| Crystal | Symmetry | Method | Formation energy [eV atom⁻¹] |
|---|---|---|---|
| AlSBr | C2/m | r2SCAN+rVV10 | -1.39 |